## PbSe (lead selenide), freestanding sheet, +1.2% in-plane biaxial strain
optB88-vdW results
CBM depth below vacuum: 3.38 eV

## Ge$_2$SSe, freestanding sheet
PBE results
CBM depth below vacuum: 3.57 eV

## Ti$_3$SnSe$_8$, freestanding sheet
HSEsol results
remark: doubtful: the run may have ended in a false, metastable or unconverged electronic or spin state
CBM depth below vacuum: 5.51 eV

## WMoS$_4$, freestanding sheet
PBE results
CBM depth below vacuum: 4.14 eV

## SnSb$_2$Te$_4$, freestanding sheet, -1% in-plane biaxial strain
rSCAN results
CBM depth below vacuum: 3.99 eV

## Al$_2$SeS, freestanding sheet, -2% in-plane biaxial strain
HSE06@PBE results
remark: doubtful
CBM depth below vacuum: 3.71 eV

## NbWReS6, sheet, +3.6% biaxial strain in its plane
r2SCAN results
CBM depth below vacuum: 5.05 eV

## GeBi2Te4, sheet, +3% biaxial strain in its plane
PBEsol results
remark: doubtful
CBM depth below vacuum: 5.42 eV

## MoTe$_2$ (molybdenum ditelluride), freestanding sheet
rSCAN results
CBM depth below vacuum: 3.98 eV

## GaS (gallium(II) sulfide), freestanding sheet, uniaxially strained in-plane by +0.75%, normal to a shortest lattice vector
PBE results
CBM depth below vacuum: 3.58 eV

## In$_5$GaSe$_6$, freestanding sheet, +1.5% in-plane biaxial strain
r2SCAN results
remark: doubtful
CBM depth below vacuum: 4.49 eV

## BiSbS$_3$, freestanding sheet, +2.4% in-plane biaxial strain
PBE results
remark: doubtful
CBM depth below vacuum: 5.50 eV